PBEsol run on InGaSe2 [P4/mmm] finished: elastic constant C13 = 50.51 GPa, elastic constant C33 = 101.4 GPa, elastic constant C44 = 17.40 GPa, Poisson's ratio (Hill average) = 0.349, longitudinal speed of sound in a polycrystal = 3.738 km/s, transverse speed of sound in a polycrystal = 1.799 km/s
PET-OMat-S (machine-learned potential) run on La2TeS [R-3m] finished: volume = 29.5 Å³/atom